{"formula": "Hf₂Y₂O₅Se₂", "sg": "I4/mmm, #139", "case": "N atom occupying an O lattice site (N_O), at (x, y, z) = (0, 0.5, 0.1), Wyckoff 8g", "xc": "HSE06", "remark": "further charges may be stable", "acceptor level (0/−1) above E_v [eV]": 0.04, "acceptor level (0/−1) below E_c [eV]": 3.06}
{"formula": "ordered BeSn₀.₅Ge₀.₅P₂", "sg": "I-4, #82", "case": "O atom occupying a P lattice site (O_P)", "xc": "HSE06", "donor level (+1/0) above E_v [eV]": 0.50, "donor level (+1/0) below E_c [eV]": 1.13, "acceptor level (0/−1) above E_v [eV]": 0.76, "acceptor level (0/−1) below E_c [eV]": 0.87}